{"compound": "Fe7Ni5", "space_group": "P4/mmm", "method": "r2SCAN", "shear modulus of elasticity [GPa]": 57, "E-modulus [GPa]": 156}